{"formula": "Ti", "sg": "P6₃/mmc, No. 194", "case": "diffusion of interstitial ruthenium", "xc": "DFT (r2SCAN)", "magnetic moment of Ru in the lowest-energy state [Bohr magnetons]": 0, "relaxation volume in the lowest-energy state [Å^3]": 15.2, "d_min(Ru-Ti) in the lowest-energy configuration [Å]": 2.31}